[r²SCAN+rVV10] SiSe2 in P21/c: calculated layer band gap = 2.76 eV
[r²SCAN] jeppeite (potassium hexatitanate), (100) face, terminated by half a plane of O over K, from the bulk band edges: electron affinity = 2.89 eV
[r²SCAN with HSE06 band edges] orthorhombic Tm3B5O12 in Pmna, F on the O site (FO), Wyckoff position 4h (0, 0.24, 0.93) (remark: 4f levels left out): transition level above valence band (+1/-1) = 5.85 eV, transition level below conduction band (+1/-1) = 1.32 eV
[r²SCAN with HSE06 band edges] gamma-tellurium dioxide, Cl on the O site (ClO), 4a site at (0.17, 0.25, 0.22): emission width at 300 K (hole capture at charge 0) = 0.60 eV